compound	space group	method	calculated minimum direct band gap [eV]	volumetric mass density [g/cm³]	E$_{compound}$ − E$_{competing}$ phases [meV atom⁻¹]
MgGa$_2$O(BO$_3$)$_2$	C2	HSE	5.70	3.32	45